DFT results

anatase TiO2 co-doped with 2 La and 1 Mo on Ti sites per 8 formula units, most stable of the configurations tested, unstressed, P1 space group / r²SCAN+rVV10 (remark: not checked against measurements; the anatase cell is probably only metastable; the anatase cell is partly reconstructed) / normalized projection of the VBM onto O atoms 0.94 / fractional contribution of molybdenum to the conduction band edge 0.67 / fractional contribution of oxygen to the conduction band edge 0.18 / fractional contribution of titanium to the conduction band edge 0.08 / fractional contribution of lanthanum to the conduction band edge 0.07
rutile TiO2 with 2 Al for Ti and 1 O vacancy in 8 formula units, lowest arrangement found, (101) film clamped to the lattice of SnO2, space group P1 / r²SCAN+rVV10 (remark: not checked against measurements) / normalized projection of the VBM onto O atoms 0.96 / fractional contribution of titanium to the conduction band edge 0.89 / fractional contribution of oxygen to the conduction band edge 0.09
Al-doped rutile TiO2 with 2 Al replacing Ti and 1 O vacancy per 16 formula units, lowest arrangement found, (001) film at -2% biaxial strain, space group Fmm2 / r²SCAN+rVV10 (remark: not checked against measurements; the rutile cell can't hold a distortion that may lower it) / normalized projection of the VBM onto O atoms 0.99 / fractional contribution of titanium to the conduction band edge 0.96
rutile TiO2 with 1 Ti replaced by Al and 1 O by F in a supercell of 8 formula units, epitaxial (001) film at a biaxial strain of +2%, most stable of the arrangements tested, Cm phase / r²SCAN+rVV10 (remark: not checked against measurements) / normalized projection of the VBM onto O atoms 0.94 / normalized projection of the VBM onto Ti atoms 0.05 / fractional contribution of titanium to the conduction band edge 0.93 / fractional contribution of oxygen to the conduction band edge 0.07